{"compound": "Si5Ge3Sn2", "space_group": "Imm2", "system": "neutral antisite silicon on the germanium sublattice (Si(Ge)) (site 3 of 3), relative to the pure elements, supercell of 30 atoms", "method": "HSE06 hybrid DFT", "remark": "doubtful: it includes the strain energy of another functional's geometry", "E_form [eV]": 0.05}